| formula | space group | system | method | remark | result |
|---|---|---|---|---|---|
| Ba₂GeO₄ | P2₁/c | Vac_O center, Wyckoff position 4e at (0.15, 0.18, 0.14) | r2SCAN with HSE06 band edges | further charges may be stable | ZPL of the conduction-band-to-defect transition (initial charge state +2) 2.93 eV; relaxation energy E_rel (electron capture, initial charge +2) 2.32 eV; mean phonon energy ħω for electron capture at q = +2 16 meV; lower bound to the Huang-Rhys S factor for electron capture at a centre in charge state +2 140.9; classical barrier for nonradiative electron capture in the +2 charge state 0.04 eV |
| Zn₄P₆ON₁₂ | I4̄3m | Hᵢ center, growth conditions most conducive to defect formation | r2SCAN with HSE06 band edges | - | defect formation energy ΔHD,q (q = +1, EF = EV) -1.06 eV; defect formation energy ΔHD,q (q = -1, EF = EV) 5.10 eV |
| C₁₃H₁₁ClCuN₃ | Cmc2₁ | Vac_Cu center | HSE06 | - | acceptor level (0/−1) above Ev 0.92 eV; acceptor level (0/−1) below Ec 1.55 eV |
| Hf₄Al₁₁Si | Pmmm | (010) face, Hf₂Al₅Si-terminated, with Hf₂Al₆ beneath | r2SCAN | - | WF 4.1 eV |